| Crystal | System | Functional | Remark | Result |
|---|---|---|---|---|
| amorphous Si$_3$N$_4$ with 4.3×10¹⁴ cm⁻² NH$_2$ and 4.3×10¹⁴ cm⁻² NH | reaction N-H* + Hf(NMe2)4 → N-Hf(NMe2)3* + HNMe2 (Hf(NMe2)4 = tetrakis(dimethylamido)hafnium) at a full inhibitor layer of butylamine (bound by BuNH2 → C4H11N*; 1.7 per nm²), less one molecule per cell,, at a gas pressure of 10 Pa, in a 1.16 nm² simulation cell | transition-state theory on r2SCAN+rVV10 | not checked against measurements; its edge-sharing tetrahedra may be unusually reactive; one patch of a glass that a learned potential made; the slab has a lower form; with estimated vibrations | Arrhenius E$_a$ of the reaction from the adsorbed state at 250 °C 0.38 eV; log₁₀ of the Arrhenius prefactor for the surface reaction starting from the adsorbed state, in s⁻¹, at 250 °C 13.1; log10 k$_{fwd}$ (k$_{fwd}$ in s⁻¹, adsorbed reactant) at 250 °C 9.5; log10 of the reaction probability at 250 °C -0.6 |
| bare amorphous Al$_2$O$_3$ surface | reaction MoOCl4 → MoOCl3* + Cl*, at a gas pressure of 10 Pa, in a 1.11 nm² simulation cell | transition-state theory on optB88-vdW//r2SCAN+rVV10 | r2SCAN+rVV10 missed its lab check on sticking probabilities; one patch of a glass that a learned potential made; the adsorbed molecule has a nearly broken bond | Arrhenius E$_a$ of the reaction from the adsorbed state at 250 °C 0.81 eV; log10 k$_{fwd}$ (k$_{fwd}$ in s⁻¹, adsorbed reactant) at 250 °C 5.1 |
| hydroxylated m-ZrO$_2$($\bar{1}$11) slab carrying 4.5 bridging OH per nm² | reaction C3H9OSi* + H2 → C3H10OSi + H* at a full inhibitor layer of (dimethylamino)trimethylsilane (bound by SiMe3(NMe2) + H* → SiC3H9* + C2H7N; 3.0 per nm²), at a gas pressure of 10 Pa, in a 1.33 nm² simulation cell | transition-state theory on rev-vdW-DF2//r2SCAN+rVV10 | r2SCAN+rVV10 missed its lab check on layers' densities and losses; a higher saddle may lie on the way; a lower path may exist | Arrhenius E$_a$ of the reaction from the adsorbed state at 250 °C 1.15 eV; log10 k$_{fwd}$ (k$_{fwd}$ in s⁻¹, adsorbed reactant) at 250 °C -2.4; decadic logarithm of the reverse reaction rate constant, k in s⁻¹, at 250 °C 11.7; log10 of the reaction probability at 250 °C -15.6 |
| bare copper(111) | reaction [C4H9O3P]H* + HfCp(NMe2)3 → [C4H9O3P]Hf(C5H5)(NMe2)2* + HNMe2 (HfCp(NMe2)3 = (cyclopentadienyl)tris(dimethylamido)hafnium) at a full inhibitor layer of butylphosphonic acid (bound by BuPO3H2 → PC4H10O3* + ½ H2; 5.4 per nm²), less one molecule per cell,, at a gas pressure of 10 Pa, in a 1.48 nm² simulation cell | transition-state theory on optB88-vdW//r2SCAN+rVV10 | not checked against measurements; from a constrained structure, not a true saddle; the reference layer relaxed to a lower form; with estimated vibrations | Arrhenius E$_a$ of the reaction from the adsorbed state at 250 °C 1.72 eV; log10 k$_{fwd}$ (k$_{fwd}$ in s⁻¹, adsorbed reactant) at 250 °C -3.8; decadic logarithm of the reverse reaction rate constant, k in s⁻¹, at 250 °C 11.0; log10 of the reaction probability at 250 °C -16.8 |
| amorphous SiO$_2$ with a methylated surface, used as a model of SiOCH, having 2.8 Si-CH$_3$ and 1.4 OH per square nanometer | reaction O-H* + Ru(acac)2(CO)2 → O-Ru(acac)(CO)2* + Hacac (Ru(acac)2(CO)2 = bis(acetylacetonato)dicarbonylruthenium) at a full inhibitor layer of (dimethylamino)trimethylsilane (bound by SiMe3(NMe2) + H* → SiC3H9* + C2H7N; 0.7 per nm²), at a gas pressure of 10 Pa, in a 1.45 nm² simulation cell | transition-state theory on rev-vdW-DF2//r2SCAN+rVV10 | not checked against measurements; from a constrained structure, not a true saddle; one patch of a glass that a learned potential made; the slab may have a lower form; the top may be a constrained point on the way into the layer; with estimated vibrations | Arrhenius E$_a$ of the reaction from the adsorbed state at 250 °C 2.22 eV; log10 k$_{fwd}$ (k$_{fwd}$ in s⁻¹, adsorbed reactant) at 250 °C -9.7; decadic logarithm of the reverse reaction rate constant, k in s⁻¹, at 250 °C 4.4; log10 of the reaction probability at 250 °C -20.8 |
| bare tungsten(110) | reaction HfCp(NMe2)3 → C11H22HfN3* + H* (by C-H scission; HfCp(NMe2)3 = (cyclopentadienyl)tris(dimethylamido)hafnium) at a full inhibitor layer of ethanethiol (bound by EtSH → C2H5S* + ½ H2; 6.1 per nm²), less one molecule per cell,, at a gas pressure of 10 Pa, in a 1.48 nm² simulation cell | transition-state theory on r2SCAN+rVV10 | not checked against measurements; with estimated vibrations | Arrhenius E$_a$ of the reaction from the adsorbed state at 250 °C 0.68 eV; log₁₀ of the Arrhenius prefactor for the surface reaction starting from the adsorbed state, in s⁻¹, at 250 °C 8.2; log10 k$_{fwd}$ (k$_{fwd}$ in s⁻¹, adsorbed reactant) at 250 °C 1.6; log10 of the reaction probability at 250 °C -12.7 |
| bare molybdenum(110) | reaction [C6H6N]* + Mo(NtBu)2(NMe2)2 → NMe2* + [C6H6N]Mo(NtBu)2(NMe2)* (Mo(NtBu)2(NMe2)2 = bis(tert-butylimido)bis(dimethylamido)molybdenum) at a full inhibitor layer of aniline (bound by aniline → C6H6N* + ½ H2; 2.6 per nm²), less one molecule per cell,, at a gas pressure of 10 Pa, in a 1.54 nm² simulation cell | transition-state theory on rev-vdW-DF2//r2SCAN+rVV10 | not checked against measurements; an unconfirmed saddle; with estimated vibrations | Arrhenius E$_a$ of the reaction from the adsorbed state at 250 °C 0.13 eV; log10 k$_{fwd}$ (k$_{fwd}$ in s⁻¹, adsorbed reactant) at 250 °C 8.2; decadic logarithm of the reverse reaction rate constant, k in s⁻¹, at 250 °C 4.7; log10 of forward reaction events per site per second at 250 °C, disregarding the reverse reaction 0.3 |
| amorphous TiO2 with 4.1 OH per nm² | reaction O-H* + HfCp2Me2 → O-Hf(C5H5)2Me* + CH4 (HfCp2Me2 = bis(cyclopentadienyl)dimethylhafnium), 1.46 nm² cell, gas at 10 Pa | transition-state theory on ωB97M-V//r2SCAN+rVV10 | r2SCAN+rVV10 missed its lab check on sticking probabilities; one patch of a glass that a learned potential made | Arrhenius E$_a$ of the reaction from the adsorbed state at 250 °C 0.40 eV; log10 k$_{fwd}$ (k$_{fwd}$ in s⁻¹, adsorbed reactant) at 250 °C 7.9; decadic logarithm of the reverse reaction rate constant, k in s⁻¹, at 250 °C -12.4; log10 of the reaction probability at 250 °C -0.2 |
| bare ruthenium(0001) | reaction Hf(NEtMe)4 → C12H31HfN4* + H* (by C-H scission; Hf(NEtMe)4 = tetrakis(ethylmethylamido)hafnium) at a full inhibitor layer of acetic acid (bound by AcOH → C2H3O2* + ½ H2; 7.6 per nm²), at a gas pressure of 10 Pa, in a 1.57 nm² simulation cell | transition-state theory on rev-vdW-DF2//r2SCAN+rVV10 | not checked against measurements; from a constrained structure, not a true saddle; the inhibitors move aside, over an unknown barrier; with estimated vibrations | Arrhenius E$_a$ of the reaction from the adsorbed state at 250 °C 3.70 eV; log10 k$_{fwd}$ (k$_{fwd}$ in s⁻¹, adsorbed reactant) at 250 °C -25.9; log10 of the reaction probability at 250 °C -41.8 |
| amorphous HfO2 with 6.7 OH per nm² | reaction O-H* + Hf(NMe2)4 → O-Hf(NMe2)3* + HNMe2 (Hf(NMe2)4 = tetrakis(dimethylamido)hafnium) at a full inhibitor layer of pivalic acid (bound by tBuCOOH + OH* → C5H9O2* + H2O; 3.3 per nm²), less one molecule per cell,, 1.19 nm² cell, gas at 10 Pa | transition-state theory on ωB97M-V//r2SCAN+rVV10 | not checked against measurements; one patch of a glass that a learned potential made; with estimated vibrations | Arrhenius E$_a$ of the reaction from the adsorbed state at 250 °C 0.91 eV; log10 k$_{fwd}$ (k$_{fwd}$ in s⁻¹, adsorbed reactant) at 250 °C -0.9; decadic logarithm of the reverse reaction rate constant, k in s⁻¹, at 250 °C 7.5; log10 of the reaction probability at 250 °C -9.7 |
| Cu2O(100) with 5.6 bridging OH per nm² (a model of copper's native oxide) | reaction [C2H5O]* + Ru(tmm)(CO)3 → [C2H5O]Ru(tmm)(CO)2* + CO (Ru(tmm)(CO)3 = tricarbonyl(trimethylenemethane)ruthenium) at a full inhibitor layer of ethanol (bound by EtOH + OH* → C2H5O* + H2O; 5.6 per nm²), 1.43 nm² cell, gas at 10 Pa | transition-state theory on rev-vdW-DF2//r2SCAN+rVV10 | not checked against measurements; from a constrained structure, not a true saddle; with estimated vibrations | Arrhenius E$_a$ of the reaction from the adsorbed state at 250 °C 4.14 eV; log10 k$_{fwd}$ (k$_{fwd}$ in s⁻¹, adsorbed reactant) at 250 °C -27.0; log10 of the reaction probability at 250 °C -42.3 |
| bare cobalt(0001) | reaction [C2H5O]* + HfCl4 → Cl* + [C2H5O]HfCl3 at a full inhibitor layer of ethanol (bound by EtOH → C2H5O* + ½ H2; 5.4 per nm²), at a gas pressure of 10 Pa, in a 1.47 nm² simulation cell | transition-state theory on rev-vdW-DF2//r2SCAN+rVV10 | not checked against measurements; a lower path may exist; from a constrained structure, not a true saddle; the top may be a constrained point on the way into the layer; with estimated vibrations | Arrhenius E$_a$ of the reaction from the adsorbed state at 250 °C 0.97 eV; log10 k$_{fwd}$ (k$_{fwd}$ in s⁻¹, adsorbed reactant) at 250 °C 3.9; decadic logarithm of the reverse reaction rate constant, k in s⁻¹, at 250 °C -1.8; log10 of the reaction probability at 250 °C -10.6 |
| clean TiN (100) facet | reaction C6H9* + H2O → hexyne + OH* at a full inhibitor layer of 3-hexyne (bound by hexyne → C6H9* + ½ H2; 2.8 per nm²), at a gas pressure of 10 Pa, in a 1.78 nm² simulation cell | transition-state theory on rev-vdW-DF2//r2SCAN+rVV10 | r2SCAN+rVV10 missed its lab check on layers' densities and losses | Arrhenius E$_a$ of the reaction from the adsorbed state at 250 °C 0.42 eV; log10 k$_{fwd}$ (k$_{fwd}$ in s⁻¹, adsorbed reactant) at 250 °C 8.8; decadic logarithm of the reverse reaction rate constant, k in s⁻¹, at 250 °C 5.5; Arrhenius activation energy for desorption of the gaseous product at 250 °C 0.98 eV; log10(k$_{des}$/s⁻¹) of the gaseous product at 250 °C 8.7; log10 of the reaction probability at 250 °C -0.1 |
| 2×1-reconstructed Ge(100) with both atoms of each dimer terminated by one H apiece | reaction Ge-H* + SnCl4 → Ge-Cl* + SnHCl3, at a gas pressure of 10 Pa, in a 1.28 nm² simulation cell | transition-state theory on rev-vdW-DF2//r2SCAN+rVV10 | this method missed its lab check on sticking probabilities | Arrhenius E$_a$ of the reaction from the adsorbed state at 250 °C 0.68 eV; log10 k$_{fwd}$ (k$_{fwd}$ in s⁻¹, adsorbed reactant) at 250 °C 5.8; decadic logarithm of the reverse reaction rate constant, k in s⁻¹, at 250 °C 5.2; log10 of the reaction probability at 250 °C -7.7 |
| 2×1-reconstructed Si(100) with both atoms of each dimer terminated by one H apiece | reaction SiH4 → SiH3* + H* (opening one of the surface's Si-Si bonds), at a gas pressure of 10 Pa, in a 1.18 nm² simulation cell | transition-state theory on optB88-vdW//r2SCAN+rVV10 | r2SCAN+rVV10 missed its lab check on sticking probabilities | Arrhenius E$_a$ of the reaction from the adsorbed state at 250 °C 2.24 eV; log10 k$_{fwd}$ (k$_{fwd}$ in s⁻¹, adsorbed reactant) at 250 °C -9.4; decadic logarithm of the reverse reaction rate constant, k in s⁻¹, at 250 °C -9.0; log10 of the reaction probability at 250 °C -21.8 |